Simulation summary

Task: estimate the r²SCAN result for Fe6GeB2 (Immm).
Answer: B 2p PDOS per atom integrated over occupied states 2.8 and EF-referenced center of mass of the occupied B 2p partial DOS -5.07 eV

Task: estimate the r²SCAN result for LiPSeS2 (C2/m).
Answer: me* (DOS) 1.9 mₑ, effective conduction band density of states (300 K) 6.6e+19 per cm³, CB1–CB2 separation 1.01 eV, effective hole mass 1.1 mₑ, hole DOS mass mdh 1.5 mₑ and 300 K effective density of valence-band states NV 4.8e+19 per cm³

Task: estimate the r²SCAN result for SnB4S7 (Pmn21).
Answer: stiffness coefficient c11 116 GPa, stiffness coefficient c12 30.4 GPa, stiffness coefficient c13 18.7 GPa, stiffness coefficient c22 152 GPa, stiffness coefficient c23 9.2 GPa and stiffness coefficient c33 149 GPa

Q: What does r²SCAN give for Zr3AlC2 MAX phase (P63/mmc)?
A: The plasma energy is 3.45 eV, the Fermi velocity vF (rms) is 5.37 ×10⁵ m/s, the ρ0λ product is 22.9 ×10⁻¹⁶ Ω m², the minimum unscreened plasma frequency is 1.72 eV, the ωp,max is 4.04 eV and the product of bulk resistivity and mean free path (ρ0λ) along the optimal axis is 16.9 ×10⁻¹⁶ Ω m².

Task: estimate the r²SCAN + spin-orbit coupling result for C2H8Ag2ClN5O3S2 (P-1).
Answer: r²SCAN bandgap including SOC 2.71 eV

Task: estimate the r²SCAN result for AlGa2Cu2Ba (Cmcm).
Answer: shear modulus μ 50.7 GPa, Young's modulus (Y) 125 GPa, Poisson's ratio 0.23, mass per unit volume 6.38 g/cm3, hydrostatic bulk modulus 76.7 GPa and universal anisotropy index A^U 0.08

Task: estimate the r²SCAN result for Sn2AlNaF8 (P-1).
Answer: dNN(Al–F) 1.78 Å, dNN(Sn–F) 2.07 Å and dNN(Na–F) 2.18 Å

Task: estimate the r²SCAN result for BaRbF6 (Pm-3).
Answer: average volume per atom 16.9 Å^3/atom